| crystal | space group | case | method | remark | result | measured |
|---|---|---|---|---|---|---|
| hcp Ir | P63/mmc | - | TPSS | - | density of states within about 0.2 eV of the Fermi level 1.213 states/eV per atom; mean Fermi velocity 5.326 10⁵ m/s | - |
| Cd8S5Se3 | Pm, monoclinic | -0.5% [001] uniaxial strain | LDA | - | energy relative to the unstrained cell 0.115 meV/atom; uniaxial stress, positive in tension -0.236 GPa | - |
| CdSnO3 | C2/m, monoclinic | (010)-plane biaxial strain: -1% | PBEsol | - | longest distance from Sn to its first shell of neighbours 2.221 Å; strain normal to the (010) plane 0.682 % | - |
| MoAl2 | P4/mmm | -1.5% biaxial strain in the (001) plane | r2SCAN | - | lowest optical phonon at the zone centre (negative if imaginary) 161.5 cm⁻¹ | - |
| Nb3MoN4 | Pmm2, orthorhombic | +1.5% [010] uniaxial strain | r2SCAN | - | volume 10.8 Å³ per atom | - |
| Ni | I4/mmm, tetragonal | - | LDA | - | bulk modulus 289 GPa | Ni (phase not stated): bulk modulus = 187.5 GPa (4 K, cubic, from single-crystal elastic constants) |
| InGaSe2 | R3m, rhombohedral | - | vdW-DF-cx | without LO-TO splitting | highest zone-center phonon frequency 268 cm⁻¹ | - |
| MgCdZn4O6 | Cm, monoclinic | - | PBE+D3(BJ) | - | hole mass (harmonic mean over directions) 0.475 m_e | - |
| Li2Co3TaO8 | R-3m, rhombohedral | - | MACE-MPA-0 (machine-learned potential) | without LO-TO splitting | highest zone-center phonon frequency 657 cm⁻¹ | - |
| BaSrTi2O6 | Amm2, orthorhombic | - | MACE-MPA-0 (machine-learned potential) | - | volume 12.9 Å³ per atom | - |
| SnGeSi2S8 | Imm2, orthorhombic | - | PBEsol | - | density 3.600 g/cm³; mean distance to the nearest neighbour 2.276 Å; lattice constant a 8.152 Å; lattice constant b 8.204 Å; lattice constant c 6.951 Å; mean distance from the S site to its 3 nearest neighbours 2.400 Å | - |
| TaNbAsP | Pc | +1.6% biaxial strain in the (010) plane | PBE | - | longest distance from Ta to its first shell of neighbours 2.655 Å; strain normal to the (010) plane -0.646 % | - |
| ScAlN2 | P4/mmm, tetragonal | (110)-plane biaxial strain: +0.8% | r2SCAN | without LO-TO splitting | highest zone-center phonon frequency 637 cm⁻¹ | - |
| Bi2SSeTe | - | sheet, under an in-plane biaxial strain of -0.75% | r2SCAN | - | energy relative to the unstrained cell 0.938 meV/atom; mean in-plane stress, positive in tension -0.665 N/m | - |
| rock-salt LaSb | Fm-3m | +2% biaxial strain in the (001) plane | PBE | - | lowest optical phonon at the zone centre (negative if imaginary) 100.0 cm⁻¹ | - |
| ZrPbS2Se2 | - | sheet | PBE | doubtful | work function 6.09 eV | - |